Simulation summary

With DFT (PBEsol), we obtain for YAlO3 in Pnma a reciprocal of the direction-averaged inverse hole effective mass of 1.122 m₀.
With SCAN+rVV10, we obtain for the NaCdAs (110) surface in F-43m (4.6-Å-thick slab) (remark: doubtful: it includes the strain energy of another functional's geometry) an E_surf of 0.42 J m⁻².
With HSE06 hybrid DFT, we obtain for Nb5Ru in C2/m a density of states within about 0.4 eV of the Fermi energy of 0.675 states/eV per atom.
With mBEEF, we obtain for Bi incorporated on the As sublattice in La4Ge2As in I-42d (1 of 4 replaced) a density of states within about 0.4 eV of the Fermi energy of 0.727 states/eV per atom.
With HSE06 hybrid DFT, we obtain for the Pt2CuZn (100) surface in I4/mmm (9.9-Å-thick slab) (remark: doubtful: it includes the strain energy of another functional's geometry) an E_surf of 1.74 J m⁻².
Calculations on a neutral Cr vacancy in HfCrAl4 in Pmma (24-atom cell) with PBEsol+DMFT yield a largest local d moment surviving at long times in the paramagnet of 1.510 μB and a largest instantaneous d-electron local moment of 2.455 μB.
With N12, we obtain for the HgZn3Se4 (11-20) surface in P3m1 (10.1-Å-thick slab) (remark: doubtful: it includes the strain energy of another functional's geometry) an E_surf of 0.14 J m⁻².
Calculations on Hf substituting for Ti (site 4 of 5) in Ti5VC2N4 in Cm (1 in 15) with r2SCAN meta-GGA (remark: doubtful) yield a ΔE_sub of 0.11 eV.
With r2SCAN+rVV10, we obtain for the Cu2GeS3 (100) surface in Cmc21 (11.0-Å-thick slab) a VBM depth below vacuum of 5.11 eV.
With EAM (force field), we obtain for the TaCo3 (100) surface in I4/mmm (7.2-Å-thick slab) an E_surf of 2.20 J m⁻².
With optB86b-vdW, we obtain for Mn incorporated on the Ag sublattice (site 1 of 2) in Ag2GaSnSe4 in I-4 (1 of 10 replaced) (remark: doubtful: it includes the strain energy of another functional's geometry) a ΔE_sub of -0.23 eV.
With TASK, we obtain for Te incorporated on the Cl sublattice (site 4 of 4) in Li3CuCl4 in R3m (1 of 16 replaced) a cell spin magnetic moment of 1 μB and a largest atomic spin magnetic moment of 0.244 μB.
Calculations on the (110) surface of Sc3Ir2Zn in P4/mmm (6.7 Å film) with DFT (PBEsol) yield an E_surf of 1.71 J m⁻².
Calculations on neutral Ca on the Au site in Ca2Pd3Au in R-3m (24-atom host supercell) with DFT (PBEsol) yield a density of states within about 0.4 eV of the Fermi energy of 0.420 states/eV per atom.
Calculations on the (11-20) surface of BaLaPd2P2 in P-3m1 (10.5 Å film) with HSE06 hybrid DFT yield a density of states within about 0.2 eV of the Fermi energy of 0.309 states/eV per atom.
Calculations on the (010) surface of Cd2HgO3 in Imm2 (10.8 Å film) with HISS+SOC yield a VBM depth below vacuum of 6.82 eV.